Calculated properties

| formula | space group | case | functional | remark | result |
|---|---|---|---|---|---|
| Se2TeZn3 | Imm2 | biaxial ε_∥ = -1.5%, (001) plane | r2SCAN | - | largest Zn–ligand distance in the first coordination shell 2.623 Å; perpendicular strain ε_⊥ along the (001) normal 1.701 % |
| GaHf3Rh6Zn2 | Immm | pressurized to 10 GPa | r2SCAN | - | largest Zn–ligand distance in the first coordination shell 2.666 Å; change in cell volume -4.373 % |
| ordered Cu2ZnSnSe3.5S0.5 | P1 | pressurized to 3 GPa | r2SCAN | - | largest Zn–ligand distance in the first coordination shell 2.452 Å; change in cell volume -4.091 % |
| MgZnO2 | Cmmm | - | r2SCAN | - | largest Zn–ligand distance in the first coordination shell 2.010 Å |
| ordered Mg0.5Cd0.25Zn0.25Se | Cm | biaxial ε_∥ = +1.6%, (001) plane | r2SCAN | - | largest Zn–ligand distance in the first coordination shell 2.536 Å; perpendicular strain ε_⊥ along the (001) normal -1.789 % |
| NiSi2Y2Zn | Pmm2 | pressurized to 10 GPa | r2SCAN | doubtful: the cell's symmetry or starting geometry may have kept it from a lower structure | largest Zn–ligand distance in the first coordination shell 2.354 Å; change in cell volume -9.660 % |
| Hg3ZnSeTe3 | Pmm2 | +1.6% biaxial strain in the (001) plane | r2SCAN | - | largest Zn–ligand distance in the first coordination shell 2.691 Å; perpendicular strain ε_⊥ along the (001) normal -2.232 % |
| Ca2Ni2Zn | Immm | biaxial ε_∥ = +0.8%, (100) plane | r2SCAN | - | largest Zn–ligand distance in the first coordination shell 2.457 Å; perpendicular strain ε_⊥ along the (100) normal -0.714 % |
| Cu2ZnSiS4 | Pc | +1% uniaxial strain along [100] | r2SCAN | - | largest Zn–ligand distance in the first coordination shell 2.351 Å; strain averaged over the two transverse directions -0.239 % |
| α-O7V2Zn2 | - | uniaxial strain ∥ [001]: -1.5% | r2SCAN | - | largest Zn–ligand distance in the first coordination shell 2.079 Å; strain averaged over the two transverse directions 0.471 % |
| ZnHgS2 | Pmn21 | -1.5% biaxial strain in the (001) plane | HSE06 | - | largest Zn–ligand distance in the first coordination shell 2.470 Å |
| ordered Mg0.4Zn0.6Se0.8Te0.2 | Imm2 | - | r2SCAN | - | largest Zn–ligand distance in the first coordination shell 2.611 Å |
| La2Pt4ZnAg3 | C222 | -2% biaxial strain in the (100) plane | r2SCAN | - | largest Zn–ligand distance in the first coordination shell 2.898 Å; perpendicular strain ε_⊥ along the (100) normal 2.526 % |